Crystal & Space group & Theory & Result \\
\hline
CGe₁₂Si₃ & #156 & PBEsol & formation energy 0.18 eV/atom \\
Al₄NP₃ & #38 & GFN1-xTB (tight binding) & elastic Debye temperature 479.5 K \\
D019 Fe3Ga & P63/mmc & HISS & magnetic moment 2.21 μB/atom \\
In₄NP₂Sb & #156 & HSE06 & elastic Debye temperature 256.8 K \\